Computed values

Crystal & Space group & System & Theory & Remark & Result \\
\hline
Ru & P6_3/mmc & Mo at an Ru lattice site, (0001)⟨11-20⟩ edge dislocation,, Burgers vector 1/3⟨11-20⟩, line along ⟨1-100⟩, glide plane (0001), one defect per 9.3 Å of line & RPBE on PBEsol geometries & the same calculation in r2SCAN missed its lab check in other metals & dislocation binding energy E_b (E_b > 0 means attraction) 0.36 eV \\
non-crystalline In–Ga–Zn oxide with [In]:[Ga]:[Zn] = 3:2:1 & - & O atom (bonded to 2 In and 1 Ga at 1.83 to 2.12 Å), defect-free, quenched sample 2 & HSE06 on r2SCAN geometries & such values missed their lab check; a learned potential made the glass & ¹⁷O quadrupolar coupling constant C_Q 6.01 MHz \\
isolated neutral Be–Ru atom pair & - & lowest electronic state found, relative to the separate atoms & scalar-relativistic PBE0 & not checked against measurements & interaction potential at an internuclear distance of 0.9 Å 46.29 eV; interaction potential at an internuclear distance of 1 Å 27.87 eV; interaction potential at an internuclear distance of 1.1 Å 16.91 eV; interaction potential at an internuclear distance of 1.2 Å 10.03 eV; interaction potential at an internuclear distance of 1.3 Å 5.592 eV; interaction potential at an internuclear distance of 1.4 Å 2.478 eV \\
I2* → 2 I* on Al/Ni-terminated NiAl(110) & - & - & optB88-vdW//rev-vdW-DF2 & the same calculation in rev-vdW-DF2 missed its lab check; no saddle, as the path falls straight to the products; a reactant or product has no intact minimum & E_max of the proposed path vs. gas-phase reactant -2.47 eV \\
2H-WSe2 (P63/mmc) with Re on 4.17% of the W sites (6.7×10²⁰ cm⁻³) & - & bulk layered crystal, periodic array of neutral dopants, at the undoped r2SCAN+rVV10 lattice, site symmetry mm2, no spin-orbit coupling & r2SCAN on r2SCAN+rVV10 geometries & not checked against measurements; another form is close in energy, and other methods may prefer it & energy of the conduction valley at 0.25 of the way from K to H relative to the band edge (undoped host) 0.255 eV; change on doping in the energy of the conduction valley at 0.25 of the way from K to H relative to the band edge 0.009 eV; depth of the valence valley at K below the valence band edge (undoped host) 0.225 eV; change on doping in the depth of the valence valley at K below the valence band edge -0.013 eV \\
isolated neutral Nb–Sn atom pair & - & lowest electronic state found, relative to the separate atoms & scalar-relativistic r2SCAN & not checked against measurements & interaction potential at an internuclear distance of 2.4 Å -1.642 eV \\
non-crystalline In–Ga–Zn oxide with [In]:[Ga]:[Zn] = 2:1:2 & - & In atom (bonded to 6 O; to 5 O without the defect; 3.41 Å from the defect) at interstitial H (charge +1; as a hydroxyl; nearest metals Ga at 2.3 Å, Ga at 2.5 Å, Zn at 2.7 Å, Ga at 3.3 Å and In at 3.3 Å) & HSE06 on r2SCAN geometries & such values missed their lab check, which had only other elements; a learned potential made the glass; includes a lasting rearrangement of the glass & ¹¹⁵In quadrupolar coupling constant C_Q -255 MHz \\
gas-phase reaction ZnCl(NMe2) → ZnHCl + MeN=CH2 & - & - & PBE0-D3(BJ) & not checked against measurements & single-step barrier height in enthalpy at 298 K 178.4 kJ/mol; one-step activation entropy at 298 K and 1 bar 0 J/(mol K) \\
O-covered Mo(110) (0.50 ML, threefold sites, 2×1) & - & C atom (bonded to H, 2 C and Hf; one of 10 alike) of intact adsorbed HfCp2Me2, coverage 0.89 per nm² & r2SCAN on r2SCAN+rVV10 geometries & at best metastable, as a reacted form is lower & ground-state partial charge on C from Bader analysis -0.23 e; full span of initial-state C 1s XPS shifts within the set of like atoms (highest − lowest) 0.28 eV \\
adsorbed CH3CH(CH3)NCHCNCH(CH3)CH3 on Si-terminated CoSi2(111) & - & - & rev-vdW-DF2 & this method missed its lab check & formation energy E_f with respect to gaseous CH4, NH3 and H2 5.97 eV \\
H-covered 4H-SiC(0001) surface with steps one bilayer high & - & reaction SiH3(g) + H* → SiH4(g) (abstraction by a radical) at a surface C atom at a step's edge, 2.62 nm² cell & RPBE//r2SCAN+rVV10 & not checked against measurements & ΔE_ads before reaction (negative if bound) 0.08 eV; energy of reaction between isolated reactants and isolated products 0.37 eV; pre-desorption reaction energy, from separated reactants to adsorbed products 0.49 eV; product desorption energy -0.12 eV \\
InGaZnO4 & P2/m & selenium substituting for oxygen, with its cations ordered, on the O site with 2 Ga + 2 Zn neighbours at a mean 2.03 Å, net spin 1 μB at charge +3 and 0 μB at charge +2, in a metastable form at charge +3 & hybrid DFT (HSE06) & one charge is never the lowest (negative U); one charge would lose its carrier to a band; from an extrapolated curve; such barriers missed their lab check, and real ones can be far lower & Marcus barrier for electron capture in charge state +3 1.01 eV; Marcus barrier for valence-band hole capture by the +2 charge state 0.30 eV \\
a-InZnO (In:Zn = 1:1) & - & In atom (bonded to 6 O at 2.06 to 2.34 Å), defect-free, quenched sample 3 & HSE06 on r2SCAN geometries & such values missed their lab check, which had only other elements; a learned potential made the glass & ¹¹⁵In quadrupolar coupling constant C_Q -281 MHz \\
clean (110) facet of W & - & reaction [C2H5S]* + HfCl4 → Cl* + [C2H5S]HfCl3* at a full inhibitor layer of diethyl sulfide (bound by Et2S → C2H5S* + C2H5*; 2.7 per nm²), 1.48 nm² cell, gas at 10 Pa & transition-state theory on rev-vdW-DF2//r2SCAN+rVV10 & not checked against measurements; an unconfirmed saddle; the product can fall back, so it assumes a further step that takes 1 s; the separated products may be too high; with estimated vibrations & log10 of the site-normalized net reaction rate in s⁻¹ at 150 °C, with competing channels neglected -9.9; log10 of the site-normalized net reaction rate in s⁻¹ at 250 °C, with competing channels neglected -10.7; log10 of the site-normalized net reaction rate in s⁻¹ at 350 °C, with competing channels neglected -11.2 \\
the gas-phase dissociative ionization e⁻ + Ru(NH2)2 → Ru(NH2) + NH2⁺ + 2 e⁻ & - & - & PBE0-D3(BJ)//ωB97X-D3(BJ) & not checked against measurements; a ground state's spin is unsure & 0 K thermochemical threshold energy 14.20 eV \\
amorphous SiO2 surface bearing 4.1 OH groups per nm² & - & reaction O-H* + CoCp(CO)2 → O-Co(CO)2* + CpH (CoCp(CO)2 = dicarbonyl(cyclopentadienyl)cobalt), 1.45 nm² cell, gas at 10 Pa & transition-state theory on HSE06-D3(BJ)//r2SCAN+rVV10 & r2SCAN+rVV10 missed its lab check on sticking probabilities; a lower path may exist; one patch of a glass that a learned potential made; other bonds change too; the slab has a lower form & Arrhenius E_a of the reaction from the adsorbed state at 250 °C 1.90 eV; log10 of the forward rate constant from the adsorbed state (s⁻¹) at 250 °C -5.2; log10 of the rate constant of the reverse reaction in s⁻¹ at 250 °C 5.0; log10 of the reactive uptake coefficient at 250 °C -14.7 \\